DFT (r2SCAN) run on hexagonal Lu3PtAg2Al3 (#189) finished: incompressibility = 99 GPa, G = 45 GPa, E = 117 GPa